Calculated properties

CH3CH2CH2 adsorbed on Al-terminated D023-ZrAl3(110) by optB88-vdW//rev-vdW-DF2 (remark: the same calculation in rev-vdW-DF2 missed its lab check) -> formation energy referenced to gas-phase CH4 and H2 1.43 eV
indium gallium oxide (amorphous, 2 In per 1 Ga), O atom (bonded to 1 In and 2 Ga; 3.69 Å from the defect) at an O vacancy holding one H (charge +1; as H on metal; the missing O was bonded to 2 In and 1 Ga; nearest metals Ga at 1.9 Å, In at 2.3 Å, In at 2.6 Å, In at 3.2 Å and In at 3.4 Å) by LAK on r2SCAN geometries (remark: such values missed their lab check; a learned potential made the glass) -> C_Q (e²qQ/h) of ¹⁷O -3.64 MHz
InGaZnO4 (P2/m), Li-N pair (Li_Zn–N_O), ordered-cation model, O site with local environment Ga×2, Zn×2, mean 2.03 Å, N↑ − N↓ equivalent to 1 μB at q = +1 and 0 μB at q = 0 by DFT-r2SCAN (remark: one charge is never the lowest (negative U); the spin is unsure; from an extrapolated curve; such barriers missed their lab check, and real ones can be far lower) -> Marcus barrier for conduction-band electron capture by the +1 charge state 0.00 eV, classical hole capture barrier at charge 0 from the configuration coordinate diagram 0.04 eV, Marcus barrier for hole capture in charge state 0 0.06 eV
4H-SiC (P63mc), Ru interstitial (Ru_i), 4H polytype, charge -1, spin 1/2, about C1 symmetry, nucleus: C with 3 Si at 1.76 to 1.95 Å and 1 Ru at 2.00 Å, 2.0 Å from the atom with the most spin by r2SCAN on HSE06 geometries -> local spin population from Voronoi analysis 0.299 electrons
the reaction NbBr5* → NbBr4* + Br* on Si-terminated NbSi2(10-12) precovered with 9.8 H per nm², 1.53 nm² cell by r2SCAN+rVV10//rev-vdW-DF2 (remark: the same calculation in rev-vdW-DF2 missed its lab check on clean surfaces' barriers; the surface itself rearranges; the layer rearranges into a higher form than its reference, and a lower one may exist; it may split as it lands) -> activation energy from the adsorbed reactant 0.12 eV
bare β-Si3N4(0001), etch step *NH2 + *NH → *N + NH3(g) (NH3 forming from NH2 and a neighbouring NH; once the site has reacted with 3 HBr), 1.50 nm² cell by transition-state theory on HSE06-D3(BJ)//r2SCAN+rVV10 (remark: not checked against measurements; the initial surface may have a lower form; the products lie above the transition state; the surface is metastable, as it has a lower form) -> log10(k/s⁻¹) for barrier crossing at 25 °C -3.5, log10(k/s⁻¹) for barrier crossing at 250 °C 3.7, log10(k/s⁻¹) for barrier crossing at 600 °C 7.5
3-atom Sn nanocluster on W(110) with O occupying threefold hollows in a (2×1) superstructure at 50% of a monolayer, most stable configuration found, no reaction with the surface by DFT-PBEsol (remark: the same calculation in r2SCAN+rVV10 missed its lab check) -> E_b/n relative to isolated adatoms (positive = attractive) 0.01 eV, dissociation energy for loss of one atom as an isolated adatom -0.05 eV
the reaction Ti(CH3)Cl3* → TiCl3* + CH3* on Al-terminated Al3Ti(110) precovered with 10.7 C per nm², 1.4 nm² cell by rev-vdW-DF2 (remark: this method missed its lab check on clean surfaces' barriers; the layer has a lower arrangement that the search missed; the surface itself rearranges; counts from the reactant's rearranged layer; the top may be too high, as its layer is in a higher form than the reactant's; may include a further rebuilding of the surface; the clean surface was searched harder than the layer) -> difference in gas-referenced transition-state energy between the covered and clean surfaces (covered − clean) -1.73 eV
Si0.5Ge0.5(100)-(2×1), with one H on each dimer atom, etch step (*Ge)2(*SiH)Ge• + IF5(g) → (*Ge)2(*SiH)GeF + IF4(g) (the dangling bond taking F from IF5), 1.22 nm² cell by transition-state theory on RPBE//r2SCAN+rVV10 (remark: r2SCAN+rVV10 missed its lab check on barriers; a barrierless path may exist; one random arrangement of the alloy; semilocal DFT tends to lower or remove radicals' barriers) -> log10 of the reaction rate per free site in s⁻¹ from the gas phase at 1 Torr and 25 °C 0.5, log10 of the reaction rate per free site in s⁻¹ from the gas phase at 1 Torr and 250 °C 1.3, log10 of the reaction rate per free site in s⁻¹ from the gas phase at 1 Torr and 600 °C 2.0
α-cristobalite SiO2(101) slab with 4.9 single Si–OH groups per square nanometer of surface, reaction O-SiCl3* + H2 → O-SiHCl2* + HCl (co-reactant's ligand exchange; following O-H* + SiCl4 → O-SiCl3* + HCl; the grafted Si is bonded to one O of the surface), simulation box cross-sectional area: 1.63 nm2 by transition-state theory on r2SCAN+rVV10 (remark: this method missed its lab check on barriers) -> log10 of the reaction rate per free site (s⁻¹) from the gas phase at 1 Torr and 100 °C -25.5, log10 of the reaction rate per free site (s⁻¹) from the gas phase at 1 Torr and 200 °C -19.3, log10 of the reaction rate per free site (s⁻¹) from the gas phase at 1 Torr and 300 °C -15.2, log10 of the reaction rate per free site (s⁻¹) from the gas phase at 1 Torr and 400 °C -12.3
amorphous mixed oxide of indium, gallium and zinc in the atomic proportions 1:2:1, interstitial H (charge +1) by DFT-r2SCAN (remark: not checked against measurements; a learned potential made the glass; with the core hole its sign may differ; some sites include a lasting rearrangement of the glass) -> initial-state O 1s ΔBE scatter (1σ) among 32 sites, each averaged over O within 4 Å of the defect excluding hydroxyl O, relative to the same atoms without the defect 0.07 eV
gas-phase reaction CoCl2(AsH3) → CoCl2 + AsH3 by ωB97M-V//PBE0-D3(BJ) (remark: this method missed its lab check) -> Gibbs free energy of reaction at 298 K and 1 bar 8 kJ mol⁻¹, Gibbs free energy of reaction at 500 K and 1 bar -16 kJ mol⁻¹, Gibbs free energy of reaction at 700 K and 1 bar -41 kJ mol⁻¹